DFT results

Compound  System  Method  Remark  Result
CH3NH2 adsorbed on the Ni/Si termination of NiSi(111)  -  rev-vdW-DF2  -  adsorption zero-point energy difference, adsorbed minus free state 0.09 eV; Bader charge on the adsorbate (net) -0.01 e; work function shift on adsorption at 1 adsorbate per 1.16 nm² -1.05 eV; highest unscaled harmonic adsorbate frequency ω_max 3310 cm^-1
interstitial O2 in an amorphous In–Ga–Zn oxide with atomic ratio In:Ga:Zn = 4:2:3  at a void-edge site hosting molecular O2 (S = 1) at q = 0, one O coordinated to In at 2.58 Å and the other to no metal  r2SCAN  a learned potential made the glass; not checked against measurements, and a related check on crystals missed; one site in one model  Ec − ε(0/2−) 0.54 eV; Ec − ε(0/−) 0.63 eV; Ec − ε(−/2−) 0.45 eV
Mo (110), bare  inhibitor layer of CF3C2H4SH (bound by CF3C2H4SH → C3H4SF3* + ½ H2), 1.54 nm² of surface per supercell  r2SCAN+rVV10  this method missed its lab check on layers' densities and losses; its electronic state is in doubt  incremental reaction energy per molecule from 0 to 0.7 molecules per nm² -2.84 eV; incremental reaction energy per molecule from 0.7 to 1.3 molecules per nm² -2.91 eV; incremental reaction energy per molecule from 1.3 to 2 molecules per nm² -2.84 eV; incremental reaction energy per molecule from 2 to 2.6 molecules per nm² -2.87 eV; incremental reaction energy per molecule from 2.6 to 3.3 molecules per nm² -2.85 eV; incremental reaction energy per molecule from 3.3 to 3.9 molecules per nm² -2.98 eV
interstitial O2 in an amorphous In–Ga–Zn oxide with atomic ratio In:Ga:Zn = 1:3:2  void-adjacent site where it sits as triplet O2 in charge state 0, neither O bonded to a metal  HSE06 (relaxed in HSE06)  a learned potential made the glass; not checked against measurements, and a related check on crystals missed; one site in one model  Ec − ε(0/2−) 0.75 eV; Ec − ε(0/−) 0.74 eV; Ec − ε(−/2−) 0.75 eV